Neutral Li_Hf in Cs2 Hf1 Li2 Se4 [C222] (36-atom supercell) was studied in PBEsol, where its net spin magnetisation per cell equals 3 μB and its max. atomic spin moment m_s equals 0.399 μB.

Cr1 H6 Na3 [R-3] was studied in PBEsol, where its max. atomic spin moment m_s equals 2.192 μB.

The (100) facet of As1 Ca1 Mg1 Sb1 Sr1 [Cmc2_1] (4.5 Å thick film) was studied in PBEsol, where its calculated energy band gap equals 0.4 eV.

Neutral In_i in ordered In0.625Ga0.375Se0.875S0.125 [P1] (32-atom simulation cell, with respect to the elemental phases) was studied in HSE06+D3(BJ) (remark: doubtful: it includes the strain energy of another functional's geometry), where its defect formation energy equals 1.6 eV.

Ba1 Cu1 Si1 [P-6m2] was studied in PET-OMAD-S (machine-learned potential), where its cell volume per atom equals 24 Å³ per atom.

The (100) surface of Ag2S [P212121] (8.8 Å film) was studied in rMS-RPBEl, where its ionization energy equals 5.3 eV.

Mn2Al3Ga3 [C222] was studied in r2SCAN, where its magnetic moment equals 0.7 μB per atom.

Sn substituting for Al in Ga2AlSb3 [P31m] (1 in 6) was studied in PBEsol (remark: doubtful), where its ΔE_sub equals 0.7 eV.

The (110) facet of Co3 Ga2 [P4/mmm] (5.9 Å thick film) was studied in PBEsol, where its surface energy γ equals 1.9 J/m².

As substituting for Sn in La9AlSn2 [P4/mmm] (1 in 4) was studied in r2SCAN, where its N(E) within ~0.4 eV of E_F equals 1.134 states/eV per atom.

Cs2AgPbBr5Cl [I4mm] was studied in SevenNet-0 (machine-learned potential), where its cell volume per atom equals 37 Å³ per atom.

As1 Sc3 Te1 [P2_1/m] was studied in PBEsol, where its N(E) within ~0.2 eV of E_F equals 0.842 states/eV per atom.

As substituting for Se (next to 1 Cd and 3 Zn) in Cd3Zn2S2Se3 [Cm] (1 in 9) was studied in B3LYP, where its calculated E_LUMO − E_HOMO equals 0.000 eV.

Se_O (site 3 of 5) in triclinic CaGe2O5 (5% Se-doped) was studied in HISS, where its calculated largest E_g near the Fermi energy equals 4.682 eV and its calculated E_LUMO − E_HOMO equals 4.682 eV.

An ultrathin sheet of CdCl2-type CdBr2 (2 layers thick) was studied in LDA, where its ionization energy equals 7.4 eV.

YbIr [Pm-3m] was studied in HSE06 (remark: doubtful), where its N(E) within ~0.2 eV of E_F equals 1.556 states/eV per atom.

S2 Te1 Zr1 [Pm] was studied in r2SCAN+D3(BJ), where its calculated energy band gap equals 0.0 eV.

A neutral Mo vacancy (site 4 of 4) in Mo4SSe5Te2 [P3m1] (36-atom cell) was studied in LDA, where its net spin magnetisation per cell equals 0.023 μB and its max. atomic spin moment m_s equals 0.004 μB.

Within r2SCAN, the (010) facet of C2 N1 Ti3 [Immm] (6.4 Å thick film) is found to have a N(E) within ~0.2 eV of E_F of 0.258 states/eV per atom.

S [P3_2] was studied in HSE06+D3(BJ), where its calculated largest E_g near the Fermi energy equals 3.049 eV and its calculated E_LUMO − E_HOMO equals 3.049 eV. As measured, S (orthorhombic, Fddd) has a band gap of 2.6 eV.

A neutral Zn vacancy (3-fold site) in MgScZn3 [P21/m] (40-atom cell, from the pure elements) was studied in r2SCAN, where its defect formation energy equals 1.7 eV.

Within r2SCAN+SOC, the (100) facet of Ba1 Ca1 Zn1 [I4mm] (13.5 Å thick film) is found to have a surface energy γ of 0.6 J/m².

Ge_Al (site 2 of 2) in ordered CoGa0.25Al0.75 [Pmmm] (1 out of 12) was studied in r2SCAN+rVV10, where its N(E) within ~0.4 eV of E_F equals 0.555 states/eV per atom.

Ag1 Cu6 Ga1 [Amm2] was studied in PBEsol, where its calculated energy band gap equals 0.0 eV.